Computed values

rhombohedral SnSiMoO6 (space group R3) was studied in rev-vdW-DF2, where its E_form equals -2.0 eV atom⁻¹.

rhombohedral In2O3 (space group R-3) was studied in SevenNet-l3i5+D3(BJ) (machine-learned potential), where its E_form equals -1.6 eV atom⁻¹. Experiment gives In2O3 (C-M2O3 type, Ia-3) a formation enthalpy of -926 kJ/mol (298 K).

CoPdBiAs (space group Pmm2) was studied in SevenNet-l3i5 (machine-learned potential), where its E_form equals -0.2 eV atom⁻¹.

Within LDA, Ba2ScNbO6 (space group P4/mmm) (remark: doubtful: it includes the strain energy of another functional's geometry) is found to have an E_form of -3.5 eV atom⁻¹.

monoclinic BiMnS3 (space group C2/m) was studied in LDA (remark: doubtful: it includes the strain energy of another functional's geometry), where its E_form equals -0.4 eV atom⁻¹.

cubic RbNaTiF6 (space group F-43m) was studied in PBE, where its E_form equals -3.2 eV atom⁻¹.

GeZrSi2O8 (space group I-4m2) was studied in LDA (remark: doubtful: it includes the strain energy of another functional's geometry), where its E_form equals -2.8 eV atom⁻¹.

rhombohedral B5N4P (space group R3m) was studied in PBE, where its E_form equals -0.7 eV atom⁻¹.

Within PBEsol, orthorhombic ordered AgTa0.5Nb0.5O3 (space group Amm2) is found to have an E_form of -1.9 eV atom⁻¹.

Ba2PbSnO6 (space group Fm-3m) was studied in MACE-MPA-0+D3(BJ) (machine-learned potential), where its E_form equals -2.2 eV atom⁻¹.

orthorhombic Al3PAsSb (space group Imm2) was studied in r2SCAN, where its E_form equals -0.5 eV atom⁻¹.

Within MACE-MPA-0 (machine-learned potential), LaLu2NbO7 (space group Cmcm) is found to have an E_form of -3.5 eV atom⁻¹.

Within rev-vdW-DF2, hexagonal TiMo3S8 (space group P-6m2) is found to have an E_form of -1.1 eV atom⁻¹.

Within r2SCAN, trigonal MoSiC2 (space group P3m1) (remark: doubtful: it includes the strain energy of another functional's geometry) is found to have an E_form of 0.2 eV atom⁻¹.

Within PBEsol, rhombohedral PtAu (space group R-3m) is found to have an E_form of 0.0 eV atom⁻¹.

Within AM05, monoclinic ordered AlP0.8As0.2 (space group Cm) is found to have an E_form of -0.5 eV atom⁻¹.

trigonal B2NAs (space group P3m1) was studied in PBEsol, where its E_form equals 0.1 eV atom⁻¹.

orthorhombic MnFe2Pd4Ni5 (space group Pmm2) was studied in SevenNet-l3i5 (machine-learned potential), where its E_form equals -0.1 eV atom⁻¹.

rhombohedral Bi4Se3 (space group R-3m) was studied in r²SCAN+rVV10 (remark: doubtful: it includes the strain energy of another functional's geometry), where its E_form equals -0.3 eV atom⁻¹.

EuNiGa3 (space group Pm-3m) was studied in PBE+U, where its E_form equals -0.4 eV atom⁻¹.

Within PBEsol, ZrSn3O8 (space group P2) is found to have an E_form of -2.2 eV atom⁻¹.

tetragonal ordered Cs0.5Rb0.5CaCl3 (space group P4/mmm) was studied in PBE (remark: doubtful: it includes the strain energy of another functional's geometry), where its E_form equals -2.3 eV atom⁻¹.

PrAuCd (space group P63/mmc) was studied in PBE, where its E_form equals -0.6 eV atom⁻¹.

TaCoRe (space group P3m1) was studied in PBE, where its E_form equals 0.1 eV atom⁻¹.